formula & symmetry & functional & phonon-limited resistivity at 300 K along the best direction in r2SCAN, with any correction for spin-orbit coupling [μΩ cm] \\
\hline
C$_{3}$NZr$_{4}$ & R-3m & DFT (r2SCAN) & 11.76 \\
hexagonal NNi$_{3}$ & - & DFT (r2SCAN) & 17.17 \\